Q: What does SevenNet-l3i5 (machine-learned potential) give for Sr2AgAuCo2Si4 [C222]?
A: The incompressibility is 86 GPa.

Q: What does DFT-PBEsol give for TiAu2Al [P63/mmc]?
A: The incompressibility is 153 GPa.

Q: What does PET-OMAD-S (machine-learned potential) give for ordered KMgAs$_{0.5}$P$_{0.5}$ [P4mm] (1/1 superlattice)?
A: The incompressibility is 29 GPa.

Q: What does DFT-PBEsol give for Sc$_{2}$O$_{2}$Se [P$\bar{3}$m1]?
A: The incompressibility is 137 GPa.

Q: What does PET-OMat-S (machine-learned potential) give for RbAlPH [P6$_{3}$mc]?
A: The incompressibility is 35 GPa.

Q: What does SevenNet-l3i5+D3(BJ) (machine-learned potential) give for Sb$_{2}$SnSe$_{5}$ [P1]?
A: The incompressibility is 13 GPa.

Task: estimate the DFT-PBEsol result for Al$_{2}$SiTe [I$\bar{4}$2d].
Answer: incompressibility 57 GPa

Q: What does DFT-PBEsol give for ordered CaTe$_{0.25}$Se$_{0.75}$ [R$\bar{3}$m]?
A: The incompressibility is 49 GPa.

Q: What does PET-OMAD-S (machine-learned potential) give for NaInS$_{2}$ [I$\bar{4}$2d]?
A: The incompressibility is 27 GPa.

Q: What does DFT-PBEsol give for Sn$_{3}$NiN [Cmcm]?
A: The incompressibility is 103 GPa.

Task: estimate the DFT-PBEsol result for Nb$_{6}$C$_{2}$ON$_{3}$ [Cm].
Answer: incompressibility 287 GPa

Q: What does PBEsol+D3(BJ) give for CaMgBiCl [R$\bar{3}$m]?
A: The incompressibility is 44 GPa.

Task: estimate the SevenNet-0 (machine-learned potential) result for RbZn$_{2}$BO$_{3}$Cl$_{2}$ [R32].
Answer: incompressibility 25 GPa

Q: What does DFT-PBEsol give for BeZnS$_{2}$ [P$\bar{4}$m2]?
A: The incompressibility is 88 GPa.

Q: What does DFT-PBEsol give for ZrVCu$_{2}$Ge$_{4}$ [P4mm]?
A: The incompressibility is 138 GPa.

Task: estimate the DFT-PBEsol result for TaRhIrAl [Pmmm].
Answer: incompressibility 251 GPa